## monoclinic SiTe (C2)
HSE06+D3 results
mean atomic volume: 31.1 Å³/atom

## orthorhombic Au₂Ca₂Ba (Cmc2₁)
PBEsol results
bulk modulus B: 36 GPa

## triclinic MoTiZr₂C₄ (P1̄), P substituting for C (next to 2 Mo, 1 Ti and 3 Zr), substituted fraction x = 1/16
r²SCAN results
a: 3.249 Å
b-axis length: 5.573 Å
lattice constant c: 5.589 Å
mean dopant–neighbour distance over the 6 closest atoms: 2.468 Å
change in cell volume per atom: 3.259 %

## (112̄0)-oriented rhombohedral HgNaF₃ surface (R3c), 8.8 Å slab
PBEsol results
surface energy per unit area: 0.27 J/m^2